Relaxed structures from a DFT study of Si on Ga's site at the Ga core of the Frank partial of vacancy type in GaAs (F-43m)

They can include metastable forms and reference structures, such as a clean host or a free molecule. Learned potentials proposed many of the starting structures, and made any amorphous part.

The defect in the dipole's cell (As308Ga307Si, net moment 1 μB), relaxed in r2SCAN:
616
Lattice="21.3215 -21.2769 -1.8854 20.0624 21.2769 1.9412 0 0 16.0337" pbc="T T T"
As 23.978 -11.863 0.049
Ga 26.299 -11.023 0.027
As 26.311 -8.554 0.031
Ga 28.576 -7.611 0.006
As 33.077 -7.47 0.031
Ga 7.864 -6.642 0.043
As 28.575 -5.167 0.021
Ga 24.001 -4.53 0.04
As 7.913 -4.172 0.032
Si 30.566 -3.858 0.03
As 35.296 -3.736 0.049
Ga 10.277 -3.619 -0.032
Ga 3.354 -2.957 0.03
As 24.04 -2.1 0.039
Ga 29.492 -1.713 0.037
Ga 26.307 -1.244 0.02
As 3.498 -0.472 0.042
As 37.722 -0.35 0.048
As 19.111 -18.338 0.091
Ga 21.497 -17.575 0.093
As 21.588 -15.111 0.072
Ga 23.945 -14.33 0.059
Ga 16.946 -14.1 0.076
As 17.002 -11.636 0.07
Ga 19.347 -10.948 0.064
Ga 12.428 -10.405 0.077
As 19.379 -8.499 0.062
As 12.444 -7.951 0.089
Ga 21.7 -7.753 0.052
Ga 14.812 -7.392 0.059
Ga 35.279 -6.266 0.05
As 21.707 -5.311 0.052
As 14.845 -4.96 0.061
Ga 17.19 -4.328 0.067
Ga 37.654 -2.844 0.054
As 17.232 -1.909 0.089
Ga 19.543 -1.171 0.068
Ga 12.698 -0.596 0.095
Ga 14.953 2.116 0.216
As 12.598 1.736 0.871
Ga 9.473 7.562 1.786
As 7.359 6.182 1.938
As 14.092 7.653 1.923
As 9.534 10.021 1.874
As 16.308 11.024 1.949
Ga 11.689 11.317 1.911
Ga 27.459 -14.292 2.034
As 27.472 -11.788 2.039
Ga 29.686 -10.639 2.014
As 29.757 -8.174 2.039
Ga 25.158 -7.753 2.039
Ga 31.881 -6.821 2.03
As 25.17 -5.3 2.03
Ga 27.428 -4.358 2.041
As 31.874 -4.291 1.979
As 4.504 -3.837 2.032
Ga 6.893 -3.168 2.035
Ga 34.07 -2.901 2.023
As 27.729 -1.935 2.002
As 7.171 -0.655 2.024
As 34.081 -0.291 2.039
Ga 4.814 0.316 2.021
Ga 31.885 0.997 2.027
As 22.986 1.184 2.045
Ga 25.302 1.945 2.032
As 4.968 2.818 2.009
As 32.159 3.475 2.02
Ga 7.376 3.604 2.017
Ga 34.543 4.033 2.023
As 25.303 4.353 2.024
As 18.536 4.524 2.044
Ga 27.651 4.913 2.017
Ga 20.824 5.303 2.026
As 34.652 6.519 2.013
As 27.726 7.349 2.003
As 20.845 7.742 1.993
Ga 30.102 7.861 2.007
Ga 23.16 8.477 1.997
Ga 16.337 8.582 1.962
As 30.123 10.318 1.999
As 23.187 10.921 1.982
Ga 25.528 11.6 1.988
Ga 18.614 11.864 1.964
As 25.562 14.049 1.978
As 18.638 14.321 1.954
Ga 20.979 15.103 1.966
As 21.045 17.563 1.958
As 22.681 -18.406 2.102
Ga 17.941 -17.487 2.094
As 25.118 -15.146 2.066
As 18.065 -15.008 2.08
Ga 20.426 -14.273 2.077
As 20.483 -11.81 2.067
As 13.547 -11.336 2.07
Ga 22.82 -11.039 2.055
Ga 15.899 -10.716 2.073
As 22.848 -8.58 2.051
As 15.922 -8.266 2.074
As 8.957 -7.569 2.055
Ga 18.268 -7.622 2.067
Ga 11.307 -6.966 2.064
As 18.293 -5.186 2.071
As 11.322 -4.482 2.07
Ga 20.607 -4.454 2.06
Ga 13.731 -4.116 2.067
As 20.662 -2.018 2.065
As 13.699 -1.721 2.075
Ga 22.957 -1.241 2.052
Ga 16.075 -1.075 2.082
Ga 38.96 0.459 2.051
As 16.253 1.316 2.092
Ga 18.521 2.094 2.062
Ga 13.994 5.259 2.127
As 11.569 4.743 2.535
As 12.743 1.496 3.386
As 10.849 6.88 3.663
Ga 12.897 8.274 3.907
As 12.894 10.708 3.924
As 15.15 14.249 3.943
As 17.507 17.599 3.948
As 19.974 20.877 3.948
Ga 26.275 -11.037 4.045
As 26.282 -8.576 4.046
As 12.447 -7.938 4.045
Ga 28.511 -7.579 4.033
As 33.073 -7.46 4.038
As 28.511 -5.182 4.039
Ga 24.02 -4.534 4.044
Ga 30.55 -3.849 4.025
As 35.264 -3.732 4.037
Ga 3.354 -2.961 4.029
Ga 29.527 -1.677 3.992
Ga 26.345 -1.25 4.049
As 3.503 -0.477 4
Ga 1.166 0.398 3.995
As 30.555 0.503 4.039
Ga 35.371 0.52 4.042
As 26.401 1.136 4.045
Ga 15.039 2.111 4.028
As 8.554 2.612 4.045
As 35.621 3.051 4.032
Ga 3.75 3.652 3.995
As 28.737 4.109 4.044
As 21.914 4.454 4.038
Ga 31.124 4.477 4.038
Ga 24.223 5.188 4.042
Ga 17.431 5.346 4.046
As 31.21 6.936 4.017
Ga 33.574 7.481 4.019
As 24.272 7.618 4.001
As 17.438 7.78 3.987
Ga 26.613 8.268 3.986
Ga 19.735 8.585 3.998
As 26.642 10.704 3.986
As 19.748 11.034 3.975
Ga 29.015 11.247 4
Ga 15.132 11.769 3.951
Ga 22.076 11.794 3.983
As 22.12 14.251 3.973
Ga 24.474 14.966 3.983
Ga 17.469 15.129 3.955
Ga 19.876 18.4 3.958
As 19.11 -18.342 4.101
Ga 21.496 -17.581 4.106
As 21.582 -15.117 4.084
Ga 23.938 -14.34 4.074
Ga 16.946 -14.104 4.082
As 23.962 -11.874 4.062
As 17.003 -11.639 4.074
Ga 19.349 -10.948 4.071
Ga 12.436 -10.392 4.06
As 19.383 -8.498 4.068
Ga 21.706 -7.753 4.058
Ga 14.812 -7.371 4.084
Ga 7.857 -6.639 4.059
Ga 35.274 -6.26 4.052
As 21.72 -5.31 4.057
As 14.837 -4.934 4.094
Ga 17.187 -4.324 4.077
As 7.898 -4.166 4.064
Ga 37.633 -2.846 4.055
As 24.069 -2.103 4.051
As 17.234 -1.905 4.069
Ga 19.545 -1.165 4.061
Ga 12.703 -0.789 4.135
As 37.717 -0.351 4.052
Ga 8.245 0.11 4.148
As 19.559 1.266 4.093
Ga 21.859 2.02 4.051
As 15.169 4.504 4.088
Ga 10.266 -3.644 4.176
Ga 11.028 3.09 4.25
As 10.348 -1.225 4.816
Ga 28.619 1.816 4.797
Ga 9.559 7.324 5.787
As 9.6 9.874 5.833
As 7.347 6.147 5.901
As 13.994 7.524 5.94
Ga 11.684 11.313 5.921
Ga 27.493 -14.31 6.047
As 27.489 -11.802 6.036
Ga 29.716 -10.667 5.957
As 29.776 -8.188 6.004
Ga 31.889 -6.779 6.037
Ga 27.419 -4.37 6.048
As 31.897 -4.268 6.027
As 4.467 -3.853 6.042
As 27.756 -1.944 6.038
As 34.136 -0.332 6.049
Ga 4.665 0.338 6.03
Ga 31.946 0.88 6.04
Ga 25.228 1.907 6.038
As 4.951 2.821 5.999
As 32.158 3.417 6.031
Ga 7.375 3.598 6.017
Ga 34.529 4.026 6.035
As 25.343 4.337 6.029
Ga 27.673 5.056 6.026
Ga 20.808 5.293 6.043
As 34.651 6.513 6.026
As 27.711 7.453 6.012
As 20.857 7.735 5.999
Ga 30.106 7.883 6.015
Ga 16.249 8.516 5.981
Ga 23.17 8.478 6.004
As 30.131 10.335 6.007
As 23.189 10.919 5.99
As 16.282 10.98 5.962
Ga 25.533 11.58 5.997
Ga 18.592 11.843 5.975
As 25.561 14.034 5.99
As 18.627 14.306 5.964
Ga 20.97 15.095 5.972
As 21.043 17.558 5.963
As 22.692 -18.405 6.114
Ga 17.937 -17.487 6.101
As 25.136 -15.147 6.075
As 18.061 -15.008 6.089
Ga 20.421 -14.274 6.085
As 20.479 -11.81 6.077
As 13.538 -11.315 6.077
Ga 22.813 -11.039 6.067
Ga 15.898 -10.728 6.078
As 22.842 -8.581 6.064
As 15.925 -8.284 6.076
Ga 25.149 -7.753 6.052
As 8.971 -7.576 6.061
Ga 18.269 -7.626 6.074
Ga 11.356 -7.093 6.077
As 25.159 -5.302 6.052
As 18.294 -5.192 6.076
As 11.409 -4.666 6.084
Ga 20.608 -4.459 6.063
Ga 13.744 -4.012 6.101
Ga 6.834 -3.169 6.064
Ga 34.072 -2.943 6.053
As 20.648 -2.025 6.07
As 13.848 -1.568 6.143
Ga 22.955 -1.256 6.06
Ga 16.195 -1.032 6.089
As 6.922 -0.639 6.083
Ga 38.966 0.454 6.059
As 22.944 1.171 6.052
As 16.054 1.37 6.135
Ga 18.386 2.11 6.081
As 18.507 4.536 6.071
Ga 13.897 5.076 6.074
As 12.108 3.433 6.384
As 10.377 -1.188 7.342
Ga 28.623 1.822 7.272
As 10.705 6.861 7.844
Ga 12.827 8.204 7.935
As 12.872 10.668 7.933
As 15.139 14.248 7.949
Ga 26.288 -11.036 8.044
As 26.293 -8.577 8.049
Ga 28.539 -7.609 8.023
As 33.069 -7.451 8.047
As 28.527 -5.202 8.038
As 7.913 -4.172 8.049
Ga 30.57 -3.866 8.05
Ga 10.277 -3.619 7.985
Ga 3.35 -2.958 8.047
Ga 26.366 -1.227 8.038
Ga 8.329 0.206 7.963
Ga 1.163 0.398 8.034
As 30.549 0.498 8.036
As 26.405 1.154 8.035
As 8.584 2.82 8.044
As 35.62 3.047 8.038
Ga 3.769 3.652 8.004
As 28.738 4.118 8.013
As 21.922 4.451 8.041
Ga 31.126 4.483 8.018
Ga 24.228 5.186 8.017
As 31.211 6.941 8.018
Ga 33.571 7.497 8.023
As 24.271 7.617 8.014
As 17.446 7.781 7.983
Ga 26.611 8.267 8.035
Ga 19.741 8.583 7.993
As 26.639 10.701 8.013
As 19.748 11.031 7.981
Ga 29.01 11.245 8.01
Ga 15.108 11.761 7.955
Ga 22.074 11.79 7.991
As 22.11 14.245 7.981
Ga 24.46 14.954 7.988
Ga 17.461 15.13 7.962
As 17.498 17.601 7.951
Ga 19.874 18.403 7.962
As 19.998 20.88 7.955
As 19.108 -18.341 8.107
Ga 21.494 -17.578 8.109
As 21.584 -15.115 8.088
Ga 23.941 -14.336 8.076
Ga 16.947 -14.099 8.093
As 23.97 -11.872 8.066
As 17.002 -11.634 8.086
Ga 19.348 -10.946 8.081
Ga 12.429 -10.404 8.094
As 19.38 -8.497 8.079
As 12.446 -7.95 8.106
Ga 21.702 -7.751 8.069
Ga 14.814 -7.391 8.076
Ga 7.864 -6.642 8.06
Ga 35.272 -6.257 8.067
As 21.713 -5.307 8.069
As 14.848 -4.96 8.078
Ga 24.012 -4.536 8.057
Ga 17.194 -4.328 8.083
As 35.281 -3.732 8.065
Ga 37.639 -2.848 8.071
As 24.095 -2.103 8.056
As 17.235 -1.909 8.106
Ga 29.541 -1.694 8.055
Ga 19.546 -1.172 8.085
Ga 12.696 -0.595 8.111
As 3.498 -0.472 8.059
As 37.718 -0.353 8.064
Ga 35.369 0.516 8.06
As 19.567 1.259 8.053
Ga 21.865 2.017 8.057
As 15.11 4.522 8.118
Ga 17.386 5.35 8.08
Ga 14.952 2.118 8.233
Ga 10.727 4.354 8.16
As 12.597 1.737 8.887
Ga 9.471 7.567 9.802
As 14.09 7.658 9.94
As 9.533 10.027 9.891
Ga 11.683 11.336 9.928
Ga 29.687 -10.625 10.03
As 29.763 -8.162 10.045
Ga 27.42 -4.377 10.039
As 4.503 -3.837 10.048
As 7.171 -0.655 10.04
Ga 4.813 0.317 10.037
Ga 31.886 0.999 10.041
As 4.968 2.818 10.026
As 32.161 3.48 10.036
Ga 7.375 3.606 10.034
Ga 34.543 4.035 10.039
As 25.303 4.354 10.041
Ga 27.65 4.918 10.04
Ga 20.825 5.304 10.043
As 7.359 6.183 9.954
As 34.653 6.521 10.029
As 27.726 7.353 10.023
As 20.845 7.743 10.01
Ga 30.103 7.863 10.025
Ga 23.161 8.477 10.014
Ga 16.335 8.586 9.979
As 30.124 10.319 10.016
As 23.187 10.921 9.999
As 16.304 11.029 9.966
Ga 25.528 11.599 10.007
Ga 18.611 11.867 9.981
As 25.562 14.048 9.995
As 18.634 14.324 9.971
Ga 20.975 15.104 9.982
As 21.039 17.564 9.975
As 22.681 -18.406 10.118
Ga 17.94 -17.488 10.109
As 25.119 -15.147 10.083
As 18.064 -15.009 10.097
Ga 20.425 -14.275 10.094
Ga 27.459 -14.29 10.051
As 20.481 -11.811 10.084
As 27.474 -11.787 10.055
As 13.547 -11.337 10.087
Ga 22.817 -11.041 10.072
Ga 15.899 -10.716 10.09
As 22.843 -8.583 10.07
As 15.923 -8.266 10.091
Ga 25.152 -7.757 10.054
As 8.957 -7.57 10.072
Ga 18.27 -7.621 10.084
Ga 11.307 -6.966 10.08
Ga 31.891 -6.782 10.055
As 25.158 -5.306 10.06
As 18.298 -5.185 10.089
As 11.322 -4.483 10.086
Ga 20.613 -4.453 10.078
As 31.899 -4.274 10.07
Ga 13.731 -4.116 10.083
Ga 6.892 -3.168 10.051
Ga 34.056 -2.927 10.062
As 20.676 -2.017 10.075
As 27.737 -1.949 10.054
As 13.698 -1.72 10.091
Ga 22.978 -1.245 10.06
Ga 16.073 -1.075 10.097
As 34.076 -0.302 10.054
Ga 38.958 0.456 10.066
As 22.99 1.181 10.062
As 16.254 1.315 10.108
Ga 25.304 1.946 10.055
Ga 18.521 2.094 10.078
As 18.536 4.524 10.06
Ga 13.992 5.263 10.144
As 11.569 4.745 10.553
As 12.743 1.497 11.402
As 10.848 6.884 11.679
Ga 12.894 8.281 11.923
As 12.889 10.716 11.94
Ga 28.512 -7.581 12.036
Ga 3.354 -2.96 12.045
As 3.503 -0.476 12.017
Ga 1.166 0.398 12.012
Ga 35.373 0.52 12.044
Ga 15.039 2.111 12.043
As 35.621 3.051 12.047
Ga 3.75 3.652 12.012
As 31.21 6.935 12.034
Ga 33.574 7.48 12.036
As 24.272 7.618 12.019
As 17.437 7.781 12.003
Ga 26.614 8.266 12.008
Ga 19.734 8.586 12.014
As 26.642 10.702 12.005
As 19.747 11.035 11.991
Ga 29.015 11.247 12.017
Ga 15.129 11.774 11.969
Ga 22.075 11.794 12
As 15.145 14.254 11.961
As 22.119 14.252 11.989
Ga 24.473 14.966 12
Ga 17.464 15.131 11.973
As 17.496 17.6 11.968
Ga 19.868 18.4 11.976
As 19.973 20.876 11.965
As 19.11 -18.34 12.117
Ga 21.497 -17.581 12.122
As 21.583 -15.117 12.101
Ga 23.938 -14.34 12.09
Ga 16.945 -14.105 12.099
As 23.962 -11.874 12.079
As 17.003 -11.64 12.092
Ga 26.275 -11.037 12.059
Ga 19.349 -10.948 12.089
Ga 12.435 -10.394 12.077
As 26.282 -8.576 12.062
As 19.382 -8.499 12.087
As 12.447 -7.939 12.062
Ga 21.705 -7.753 12.077
As 33.074 -7.461 12.061
Ga 14.811 -7.371 12.101
Ga 7.857 -6.639 12.076
Ga 35.275 -6.261 12.077
As 21.72 -5.31 12.081
As 28.511 -5.184 12.05
As 14.837 -4.935 12.11
Ga 24.02 -4.535 12.069
Ga 17.187 -4.325 12.093
As 7.898 -4.166 12.079
Ga 30.551 -3.852 12.068
As 35.265 -3.733 12.075
Ga 37.633 -2.847 12.085
As 24.068 -2.104 12.073
As 17.234 -1.906 12.081
Ga 29.528 -1.68 12.062
Ga 26.344 -1.252 12.059
Ga 19.545 -1.165 12.067
As 37.718 -0.352 12.069
As 30.56 0.498 12.053
As 26.404 1.135 12.066
As 19.559 1.265 12.107
Ga 21.86 2.02 12.066
As 8.554 2.613 12.062
As 28.738 4.101 12.064
As 15.169 4.505 12.103
As 21.914 4.453 12.054
Ga 31.124 4.476 12.054
Ga 24.223 5.188 12.06
Ga 17.43 5.347 12.062
Ga 10.267 -3.644 12.192
Ga 12.702 -0.788 12.151
Ga 8.245 0.111 12.165
Ga 11.028 3.091 12.267
As 10.348 -1.225 12.832
Ga 28.624 1.807 12.82
Ga 9.559 7.324 13.803
As 9.6 9.874 13.847
As 7.347 6.147 13.917
Ga 11.685 11.312 13.944
Ga 29.716 -10.683 13.972
As 29.771 -8.202 14.011
Ga 27.427 -4.352 14.045
Ga 4.666 0.338 14.047
As 4.952 2.821 14.016
As 32.158 3.413 14.047
Ga 7.375 3.598 14.034
As 25.343 4.335 14.046
Ga 27.676 5.041 14.049
As 34.65 6.511 14.042
As 27.712 7.442 14.032
As 13.994 7.524 13.954
As 20.857 7.734 14.015
Ga 30.105 7.88 14.032
Ga 16.249 8.515 13.997
Ga 23.17 8.477 14.021
As 30.131 10.333 14.024
As 23.188 10.919 14.006
As 16.282 10.98 13.977
Ga 25.533 11.58 14.014
Ga 18.592 11.843 13.992
As 25.561 14.035 14.007
As 18.626 14.306 13.979
Ga 20.97 15.095 13.989
As 21.043 17.558 13.978
As 22.693 -18.404 14.131
Ga 17.941 -17.485 14.118
As 25.136 -15.147 14.091
As 18.063 -15.006 14.106
Ga 20.423 -14.272 14.102
Ga 27.493 -14.313 14.064
As 20.481 -11.809 14.094
As 27.487 -11.804 14.051
As 13.536 -11.318 14.094
Ga 22.816 -11.036 14.084
Ga 15.896 -10.73 14.095
As 22.846 -8.578 14.082
As 15.923 -8.286 14.093
Ga 25.155 -7.749 14.067
As 8.971 -7.576 14.078
Ga 18.266 -7.628 14.091
Ga 11.356 -7.094 14.093
Ga 31.881 -6.819 14.063
As 25.17 -5.297 14.082
As 18.289 -5.194 14.093
As 11.408 -4.666 14.1
Ga 20.602 -4.46 14.081
As 31.875 -4.287 14.116
Ga 13.743 -4.012 14.117
As 4.468 -3.852 14.058
Ga 6.835 -3.169 14.08
Ga 34.087 -2.918 14.092
As 20.634 -2.026 14.081
As 27.745 -1.933 14.085
Ga 22.933 -1.252 14.068
Ga 16.197 -1.033 14.103
As 6.922 -0.639 14.1
As 34.145 -0.322 14.064
Ga 38.968 0.456 14.074
Ga 31.953 0.88 14.051
As 22.943 1.173 14.068
As 16.053 1.37 14.15
Ga 25.229 1.906 14.058
Ga 18.386 2.109 14.096
Ga 34.53 4.023 14.05
As 18.507 4.536 14.086
Ga 13.897 5.075 14.089
Ga 20.808 5.292 14.059
As 13.849 -1.568 14.158
As 12.108 3.432 14.4
Ga 28.633 1.78 15.298
As 10.378 -1.188 15.359
As 10.706 6.859 15.859
As 12.877 10.659 15.949
Ga 8.33 0.206 15.98
As 30.578 0.447 16.049
Ga 3.77 3.652 16.021
As 28.74 4.087 16.031
Ga 31.123 4.477 16.035
Ga 24.228 5.185 16.034
As 31.209 6.935 16.035
Ga 33.569 7.493 16.04
As 24.27 7.616 16.03
As 17.447 7.779 15.998
Ga 12.83 8.196 15.951
Ga 26.611 8.266 16.05
Ga 19.741 8.582 16.009
As 26.639 10.7 16.029
As 19.749 11.03 15.997
Ga 29.01 11.244 16.027
Ga 15.112 11.755 15.973
Ga 22.074 11.79 16.007
As 15.144 14.243 15.967
As 22.111 14.245 15.997
Ga 24.46 14.955 16.004
Ga 17.466 15.128 15.981
As 17.508 17.6 15.971
Ga 19.882 18.403 15.981
As 19.999 20.881 15.972
Ga 1.164 0.399 16.051
Ga 35.376 0.523 16.078
As 26.4 1.14 16.051
As 19.564 1.259 16.07
Ga 21.862 2.018 16.073
As 8.585 2.819 16.061
As 35.623 3.051 16.055
As 15.11 4.52 16.133
As 21.921 4.451 16.058
Ga 17.386 5.348 16.096
Ga 10.728 4.352 16.176
